Formula & Symmetry & Case & Functional & Remark & Theoretical bandgap [eV] \\
\hline
GdCo3B2 & P6/mmm, #191 & - & LDA+U & - & 0.00 \\
zirconium ditelluride & R-3m, #166 & - & rVV10 & - & 0.00 \\
ZrTi3Si4 & Cm, #8 & +2% uniaxial strain along [100], other dimensions held & WC & - & 0.00 \\
Zr6WPt & I4/mmm, #139 & -2.4% uniaxial strain along [110], other dimensions held & PBEsol & - & 0.00 \\
ZrPtZn2 & F-43m, #216 & - & HSE06 & - & 0.00 \\
NaPVO4 & I-4, #82 & on the lattice of NaBVO4 & HSE06 & doubtful: the run may have ended in a false, metastable or unconverged electronic or spin state & 0.00 \\
CsCdTlCl6 & P312, #149 & - & evGW@r2SCAN & - & 5.79 \\
SiAsS & P-1, #2 & - & DD-r2SCANH & - & 2.31 \\